LAK on r²SCAN geometries predicts that Pb-substituted ZnO (P63mc, Zn-site dopant fraction 2.78%, dopant concentration 1.2×10²¹ cm⁻³) (non-SOC calculation, ordered array of neutral impurities, host at its undoped r2SCAN lattice constants) (remark: not checked against measurements; the conduction band edge is ill-defined) has a shift on doping of the lowest level into which the conduction band edge splits of -1.166 eV, a spectral weight of the lowest level into which the conduction band edge splits of 35 %, a shift on doping of the second-lowest level into which the conduction band edge splits of 0.515 eV and a spectral weight of the second-lowest level into which the conduction band edge splits of 62 %. TASK on r²SCAN geometries predicts that GaP (F-43m) with O on 6.25% of the P sites (1.5×10²¹ cm⁻³) (periodic array of neutral dopants, at the undoped r2SCAN lattice, no spin-orbit coupling) (remark: not checked against measurements) has a shift on doping of the lowest level into which the conduction band edge splits (minority spin) of -0.708 eV, a spectral weight of the lowest level into which the conduction band edge splits (minority spin) of 11 %, a shift on doping of the second-lowest level into which the conduction band edge splits (minority spin) of 0.130 eV and a spectral weight of the second-lowest level into which the conduction band edge splits (minority spin) of 82 %. LAK on r²SCAN geometries predicts that monoclinic β-Ga2O3 (C2/m) with 4.17% of the Ga atoms replaced by Se (1.6×10²¹ cm⁻³) (periodic neutral impurity centers of C1h symmetry, 4 O in the first coordination shell, pristine r2SCAN lattice vectors, non-SOC calculation) (remark: not checked against measurements; another form is close in energy, and other methods may prefer it) has a shift on doping of the lowest level into which the conduction band edge splits (minority spin) of -2.483 eV, a spectral weight of the lowest level into which the conduction band edge splits (minority spin) of 14 %, a shift on doping of the second-lowest level into which the conduction band edge splits (minority spin) of 0.293 eV and a spectral weight of the second-lowest level into which the conduction band edge splits (minority spin) of 81 %. TASK on r²SCAN geometries gives GaP (F-43m) with S on 6.25% of the P sites (1.5×10²¹ cm⁻³) (periodic array of neutral dopants, at the undoped r2SCAN lattice, no spin-orbit coupling) (remark: not checked against measurements) a shift on doping of the lowest level into which the conduction band edge splits of -0.124 eV, a spectral weight of the lowest level into which the conduction band edge splits of 86 %, a shift on doping of the second-lowest level into which the conduction band edge splits of 0.272 eV and a spectral weight of the second-lowest level into which the conduction band edge splits of 8 %. HSE06 on r²SCAN geometries predicts that 4H-SiC (P63mc) doped with 7.6×10²⁰ cm⁻³ O (1.56% of the C sublattice) (uncharged dopants in a regular array, each on a quasi-cubic site next to 4 silicon atoms, r2SCAN lattice as before doping, mirror-only site symmetry, SOC ignored) (remark: not checked against measurements; another form is close in energy, and other methods may prefer it) has a shift on doping of the lowest level into which the conduction band edge splits of 0.002 eV, a spectral weight of the lowest level into which the conduction band edge splits of 61 %, a shift on doping of the second-lowest level into which the conduction band edge splits of 0.089 eV, a spectral weight of the second-lowest level into which the conduction band edge splits of 14 %, a shift on doping of the third-lowest level into which the conduction band edge splits of 0.434 eV and a spectral weight of the third-lowest level into which the conduction band edge splits of 13 %. TASK on r²SCAN geometries gives crystalline InAlP2 (P-4m2) with 6.8×10²⁰ cm⁻³ of C impurities at 6.25% In-site occupancy (ordered (non-random) alloy, ordered array of neutral dopants, undoped-host r2SCAN cell, site point group Cs, SOC off) (remark: not checked against measurements; another form is close in energy, and other methods may prefer it) a shift on doping of the lowest level into which the conduction band edge splits (majority spin) of 0.034 eV, a spectral weight of the lowest level into which the conduction band edge splits (majority spin) of 48 %, a shift on doping of the second-lowest level into which the conduction band edge splits (majority spin) of 0.133 eV, a spectral weight of the second-lowest level into which the conduction band edge splits (majority spin) of 28 %, a shift on doping of the third-lowest level into which the conduction band edge splits (majority spin) of 0.441 eV and a spectral weight of the third-lowest level into which the conduction band edge splits (majority spin) of 9 %. HSE06 on r²SCAN geometries predicts that InSb (F-43m) with Se on 3.12% of the Sb sites (4.5×10²⁰ cm⁻³) (periodic array of neutral dopants, at the undoped r2SCAN+rVV10 lattice, no spin-orbit coupling) (remark: not checked against measurements) has a shift on doping of the lowest level into which the conduction band edge splits of -0.194 eV, a spectral weight of the lowest level into which the conduction band edge splits of 89 %, a shift on doping of the second-lowest level into which the conduction band edge splits of 0.523 eV and a spectral weight of the second-lowest level into which the conduction band edge splits of 8 %. r2SCAN predicts that 4H-SiC (P63mc) with a substitutional Be concentration of 3.0×10²¹/cm³ (6.25% of C lattice sites) (ordered array of neutral impurities on quasi-cubic (k) sites, 4 nearest-neighbor Si, pure host's r2SCAN lattice, local symmetry 3m, spin-orbit coupling neglected) (remark: not checked against measurements; another form is close in energy, and other methods may prefer it) has a shift on doping of the lowest level into which the conduction band edge splits (minority spin) of -0.026 eV, a spectral weight of the lowest level into which the conduction band edge splits (minority spin) of 46 %, a shift on doping of the second-lowest level into which the conduction band edge splits (minority spin) of 0.422 eV, a spectral weight of the second-lowest level into which the conduction band edge splits (minority spin) of 27 %, a shift on doping of the third-lowest level into which the conduction band edge splits (minority spin) of 0.523 eV and a spectral weight of the third-lowest level into which the conduction band edge splits (minority spin) of 20 %.